DFT results

We ran r2SCAN+rVV10 on Pm-3m Ti3AlN(100) on P6/mmm NdGa2(10-12) and found that its work of separation (WoS) is 2.53 J m-2, its smallest cross-interface atomic separation is 2.59 angstrom and its ΔΦ (Ti3AlN relative to NdGa2) is -0.426 eV.